We ran r²SCAN+U on Sr3Fe2O7 in I4/mmm and found that its average Bader volume per Sr atom is 15.7 Å³, its average Bader volume per Fe atom is 6.7 Å³ and its average Bader volume per O atom is 12.7 Å³.

We ran r²SCAN on SrMgSbF in P4/nmm and found that its average Bader volume per Sr atom is 18.9 Å³, its average Bader volume per Mg atom is 7.1 Å³, its average Bader volume per Sb atom is 53.1 Å³ and its average Bader volume per F atom is 15.1 Å³.